First-principles data

orthorhombic indium orthovanadate, H interstitial (H$_\text{i}$), at the defect's most favorable μ limit by r²SCAN with HSE06 band edges -> energy of formation for net charge +1 with the electron chemical potential at the VBM -2.33 eV, energy of formation for net charge 0 with the electron chemical potential at the VBM 0.99 eV, energy of formation for net charge -1 with the electron chemical potential at the VBM 6.51 eV